Computed values

amorphous Ni60Nb40 with one added Zr atom, largest interstitial voids as initial sites, relaxed, arithmetic mean over sites by RPBE on r2SCAN geometries (remark: not checked against measurements; a learned potential made the glass; other atoms move most in some hops) -> solution energy at the saddle point of the lowest-barrier hop, relative to bulk Zr 2.20 eV
amorphous TaN with one added Pt atom, largest interstitial voids as initial sites, relaxed, arithmetic mean over sites by r²SCAN (remark: this method missed its lab check; a learned potential made the glass; other atoms move most in some hops; an estimate, as the glass settled further at some sites; single hops understate the barrier to diffusion) -> solution energy at the saddle point of the lowest-barrier hop, relative to bulk Pt 2.60 eV
an extra Pd atom in amorphous W2C, relaxed from the largest voids, mean over sites by r²SCAN (remark: this method missed its lab check; a learned potential made the glass; the glass settled further at some sites; an estimate, as the glass settled further at some sites; single hops understate the barrier to diffusion) -> solution energy at the saddle point of the lowest-barrier hop, relative to bulk Pd 2.91 eV
an extra In atom in amorphous TiB2, relaxed from the largest voids, mean over sites by PBEsol on r2SCAN geometries (remark: the same calculation in r2SCAN missed its lab check; a learned potential made the glass; an estimate, as the glass settled further at some sites; some hops end in hardly any well; the glass settled further at some sites; single hops understate the barrier to diffusion) -> solution energy at the saddle point of the lowest-barrier hop, relative to bulk In 4.44 eV